Computed values

Compound  Space group  Method  Result
Ga4MgS7  Pmn21  r2SCAN shifted to the HSE06 gap  direct-transition absorption onset at α = 1 × 10⁴ cm⁻¹ 3.64 eV; theoretical absorption edge offset above Eg 0.19 eV; direct-transition absorption onset at α = 10 × 10⁴ cm⁻¹ 4.27 eV; 589 nm absorption coefficient due to k-conserving transitions 0.00 per μm; limiting efficiency of a 0.5-micrometre-thick solar cell based on the direct absorption spectrum 0.8 %
LiO6Pu2Rb3  C2/m  r2SCAN  V/N 17.1 Å3/atom
GdO19Ta7  P-6c2  r2SCAN shifted to the HSE06 gap  direct-transition absorption onset at α = 1 × 10⁴ cm⁻¹ 5.01 eV; theoretical absorption edge offset above Eg 0.21 eV; direct-transition absorption onset at α = 10 × 10⁴ cm⁻¹ 5.29 eV; 589 nm absorption coefficient due to k-conserving transitions 0.00 per μm; limiting efficiency of a 0.5-micrometre-thick solar cell based on the direct absorption spectrum 0.0 %
Rh2SbSn  Pmn21  r2SCAN  average interband dielectric loss factor ε″ over the 800–2500 nm band 19